Calculations on HfTiPd2Ge4 [P4mm] with LDA yield a D(E) averaged from about 0.4 eV below to about 0.4 eV above EF of 0.578 states/eV per atom.
Calculations on Ba(Sr) in SrMgInAl2 [Imm2] (1 out of 9) with PET-OMAD-S (machine-learned potential) yield a substitution energy of -0.03 eV.
Calculations on TiNbIr2Co2 [Amm2] with RPA@r2SCAN yield an energy relative to the composition-weighted average of NbIrCo and TiIrCo in their P63/mmc forms of -11.00 meV atom⁻¹.
With r2SCAN, we obtain for I(Te) in stannite Cu2CdSnTe4 (1 out of 16) a substitution energy of 0.36 eV.
Calculations on As(Si) in Sn3Ge8Si [P3m1] (1 out of 4) with PBEsol+D3(BJ) (remark: doubtful: it includes the strain energy of another functional's geometry) yield a substitution energy of 0.20 eV.
With r2SCAN, we obtain for a (001) slab of Li3Ba2TaN4 [C2/c] (slab thickness = 14.4 Å) a surface energy of 0.94 J m-2.
With HSE06, we obtain for the (10-10) surface of LaVN2 [P3121] (16.0 Å film) (remark: doubtful) an electron work function of 2.93 eV.
Calculations on Ba4Cu3O6Se [Im-3m] with r2SCAN yield a lattice parameter along the a axis of 7.845 angstrom.
With r2SCAN, we obtain for Lu substituting for Ti in γ-TiAl [P4/mmm] (1 in 16) a D(E) averaged from about 0.4 eV below to about 0.4 eV above EF of 0.813 states/eV per atom.
With HSE06, we obtain for the (001) surface of Sr2CuP2O8 [C2/m] (12.6 Å film) (remark: not the ground state) a maximum local spin moment of 0.767 Bohr magnetons.
Calculations on TiNb10 [C2/m] with HSEsol yield a D(E) averaged from about 0.4 eV below to about 0.4 eV above EF of 1.207 states/eV per atom.
With HSE06, we obtain for the (100) surface of Li2AgAsS4 [I-42m] (11.1 Å film) an E_vac − E_CBM of 4.29 eV.
With optB88-vdW, we obtain for Ga(W) (next to 6 Se) in TaWSSe3 [P3m1] (1 out of 6) a D(E) averaged from about 0.4 eV below to about 0.4 eV above EF of 0.532 states/eV per atom.
With rVV10, we obtain for ZrSn2Se6 [R-3] (remark: doubtful: it relaxed to a cell whose proportions differ from the given one's by over 8%) a D(E) averaged from about 0.2 eV below to about 0.2 eV above EF of 0.344 states/eV per atom, a Voigt–Reuss–Hill shear modulus of 12.76 GPa, a Hill-averaged Young's modulus of 33.98 GPa, an elastic stiffness c11 of 77.77 GPa, an elastic stiffness c12 of 29.51 GPa and an elastic stiffness c13 of 22.35 GPa.
With OFR2, we obtain for SrRh2As2 [I4/mmm] a calculated E_gap of 0.00 eV.
With PBEsol+DMFT, we obtain for Ga(Al) (8-fold site) in TiIr2RhAl4 [R-3m] (1 out of 16) (remark: not the ground state) a largest paramagnetic-state d-shell local moment at long times of 0.874 Bohr magnetons and a largest instantaneous d-shell magnetic moment of 1.814 Bohr magnetons.